Simulation summary

We ran rev-vdW-DF2 on orthorhombic Mo2Se3Te [Imm2, No. 44] and found that its harmonic average of the effective mass of holes over crystal directions is 1.244 m_0. When InBN2 [P-4m2] is calculated with revPBE, the harmonic average of the effective mass of holes over crystal directions is 0.295 m_0, the Hill-averaged shear modulus G_H is 104.2 GPa, the VRH Young's modulus is 264.6 GPa, the elastic tensor component C11 is 358.6 GPa and the elastic tensor component C12 is 61.22 GPa. When YLaAl2O6 [P-3m1] is calculated with DFT-PBE, the harmonic average of the effective mass of holes over crystal directions is 1.753 m_0. We ran DFT-PBE on monoclinic Ta3VO10 [Pm, No. 6] and found that its harmonic average of the effective mass of holes over crystal directions is 3.154 m_0. We ran LAK on tetragonal HfSnSi2O8 [I-4m2, No. 119] and found that its harmonic average of the effective mass of holes over crystal directions is 2.362 m_0. We ran DFT-PBEsol on rhombohedral NaCuBr2 [R-3m, No. 166] (remark: doubtful) and found that its harmonic average of the effective mass of holes over crystal directions is 1.382 m_0. When rhombohedral Ag3AsSe3 [R3c, No. 161] is calculated with DFT-PBEsol, the harmonic average of the effective mass of holes over crystal directions is 0.345 m_0. When InGa3Se4 [P3m1] is calculated with PBE+D3(BJ), the harmonic average of the effective mass of holes over crystal directions is 0.185 m_0. We ran PBE+D3(BJ) on tetragonal CdSnO2 [P4mm, No. 99] (constrained to the MgSnO2 lattice) and found that its harmonic average of the effective mass of holes over crystal directions is 1.148 m_0. When trigonal Zr2HfO6 [P-3m1, No. 164] (under an applied pressure of 7.5 GPa) is calculated with AM05, the harmonic average of the effective mass of holes over crystal directions is 0.704 m_0. We ran mBJ on tetragonal LaBiGa2O6 [P4/mmm, No. 123] (under an applied pressure of 6 GPa) (remark: doubtful) and found that its harmonic average of the effective mass of holes over crystal directions is 1.429 m_0. We ran DFT-PBE on W3MoSe8 [Imm2] and found that its harmonic average of the effective mass of holes over crystal directions is 0.831 m_0.